gaseous GeCp2, name: bis(cyclopentadienyl)germanium by ωB97M-V//ωB97X-D3(BJ) → Ge 4p contribution to the orbital occupied by the extra electron in the rearranged anion 88 %, C 2p contribution to the orbital occupied by the extra electron in the rearranged anion 10 %, r.m.s. radius of the captured electron's orbital in the anion after structural rearrangement 2.1 Å